According to r2SCAN, an In atom (with a share of the trapped electrons; neighbours O at 2.09, 2.13, 2.17 and 2.32 Å; nearest metal Ga at 2.59 Å; 1.65 Å from the defect) at an O vacancy (charge 0; the missing O was bonded to 3 In and 1 Ga; nearest metals In at 1.7 Å, Ga at 2.1 Å, In at 2.3 Å, In at 2.4 Å and Ga at 3.0 Å) in amorphous indium-gallium oxide (1:2 In:Ga) (remark: not checked against measurements; a learned potential made the glass; with the core hole its sign may differ) has an In 1s XPS binding energy shift (initial-state approximation) referenced to the mean of all In sites in the defect-free film of 0.09 eV and an In 1s binding energy shift in the initial-state approximation, relative to the same atom without the defect of 0.20 eV.

At the r2SCAN level, an In atom (bonded to 5 O; 3.69 Å from the defect) (the higher in shift of 2 such) at an O vacancy with one H 3.9 Å away (charge -1; as H on metal; the missing O was bonded to 1 In and 3 Zn; the metals nearest to the vacant site are Zn at 1.5 Å, Zn at 1.7 Å, Zn at 1.8 Å, Zn at 2.6 Å and Zn at 2.9 Å) in amorphous indium-zinc oxide (1:3 In:Zn) (remark: not checked against measurements; a learned potential made the glass; metals trap two of the electrons, and in HSE06 such forms are almost never as stable as charge +1; without the cell's charged background, about 0.2 eV higher per unit of positive charge; with the core hole its sign may differ) shows an In 1s XPS binding energy shift (initial-state approximation) referenced to the mean of all In sites in the defect-free film of 0.28 eV and an In 1s binding energy shift in the initial-state approximation, relative to the same atom without the defect of 0.05 eV.

At the r2SCAN level, an In atom (with a share of the trapped electrons; neighbours O at 2.13, 2.29, 2.34, 2.56 and 2.57 Å; nearest metal Zn at 2.61 Å; 2.85 Å from the defect) at interstitial H (charge -1; as a hydroxyl; nearest metals Zn at 2.5 Å, Zn at 2.6 Å, Zn at 2.6 Å, Ga at 2.7 Å and In at 2.7 Å) in amorphous In-Ga-Zn oxide (In:Ga:Zn = 2:1:3) (remark: not checked against measurements; a learned potential made the glass; it may ionize in a larger cell; metals trap two of the electrons, and in HSE06 such forms are almost never as stable as charge +1; without the cell's charged background, about 0.2 eV higher per unit of positive charge; with the core hole its sign may differ) shows an In 1s XPS binding energy shift (initial-state approximation) referenced to the mean of all In sites in the defect-free film of 0.17 eV and an In 1s binding energy shift in the initial-state approximation, relative to the same atom without the defect of 0.09 eV.

According to r2SCAN, an In atom (bonded to 5 O; to 6 O without the defect; 2.55 Å from the defect) at an O vacancy (charge 0; the missing O was bonded to 3 In; nearest metals In at 1.8 Å, In at 2.0 Å, In at 2.6 Å, In at 3.5 Å and In at 3.8 Å) in In2O3 in the amorphous phase (remark: not checked against measurements; a learned potential made the glass; the structure isn't a minimum in HSE06; with the core hole its sign may differ) has an In 1s XPS binding energy shift (initial-state approximation) referenced to the mean of all In sites in the defect-free film of 0.25 eV and an In 1s binding energy shift in the initial-state approximation, relative to the same atom without the defect of 0.65 eV.

At the r2SCAN level, an In atom (bonded to 5 O; 3.08 Å from the defect) at an O vacancy holding one H (charge -1; as H on metal; the missing O was bonded to 2 In and 2 Ga; nearest metals Ga at 1.8 Å, In at 2.4 Å, Ga at 2.5 Å, In at 3.1 Å and In at 3.3 Å) in amorphous In-Ga-Zn oxide (In:Ga:Zn = 2:3:1) (remark: not checked against measurements; a learned potential made the glass; it may ionize in a larger cell; metals trap two of the electrons, and in HSE06 such forms are almost never as stable as charge +1; without the cell's charged background, about 0.2 eV higher per unit of positive charge; with the core hole its sign may differ) shows an In 1s XPS binding energy shift (initial-state approximation) referenced to the mean of all In sites in the defect-free film of 0.44 eV and an In 1s binding energy shift in the initial-state approximation, relative to the same atom without the defect of 0.33 eV.

According to r2SCAN, an In atom (bonded to 5 O; to 6 O without the defect; 2.96 Å from the defect) at interstitial H (charge +1; as a hydroxyl; nearest metals Zn at 2.5 Å, In at 2.6 Å, In at 2.6 Å, Zn at 2.7 Å and In at 2.8 Å) in amorphous indium-zinc oxide (2:1 In:Zn) (remark: not checked against measurements; a learned potential made the glass; without the cell's charged background, about 0.2 eV higher per unit of positive charge; with the core hole its sign may differ) has an In 1s XPS binding energy shift (initial-state approximation) referenced to the mean of all In sites in the defect-free film of 0.31 eV and an In 1s binding energy shift in the initial-state approximation, relative to the same atom without the defect of 0.12 eV.

According to r2SCAN, an In atom (bonded to 6 O; 2.65 Å from the defect) at interstitial H (charge -1; as a hydroxyl; nearest metals In at 2.5 Å, In at 2.7 Å, In at 2.8 Å, In at 2.8 Å and In at 3.1 Å) in amorphous indium-zinc oxide (1:1 In:Zn) (remark: not checked against measurements; a learned potential made the glass; it may ionize in a larger cell; metals trap two of the electrons, and in HSE06 such forms are almost never as stable as charge +1; without the cell's charged background, about 0.2 eV higher per unit of positive charge; with the core hole its sign may differ) has an In 1s XPS binding energy shift (initial-state approximation) referenced to the mean of all In sites in the defect-free film of -0.34 eV and an In 1s binding energy shift in the initial-state approximation, relative to the same atom without the defect of -0.11 eV.

At the r2SCAN level, an In atom (neighbours O at 2.01, 2.09, 2.13, 2.14 and 2.32 Å; nearest metal In at 3.13 Å; 2.61 Å from the defect) at interstitial H (charge +1; as a hydroxyl; nearest metals Zn at 2.6 Å, In at 2.6 Å, In at 2.7 Å, In at 2.7 Å and In at 2.8 Å) in amorphous In-Ga-Zn oxide (In:Ga:Zn = 5:1:3) (remark: not checked against measurements; a learned potential made the glass; without the cell's charged background, about 0.2 eV higher per unit of positive charge; with the core hole its sign may differ) shows an In 1s XPS binding energy shift (initial-state approximation) referenced to the mean of all In sites in the defect-free film of 0.17 eV and an In 1s binding energy shift in the initial-state approximation, relative to the same atom without the defect of 0.27 eV.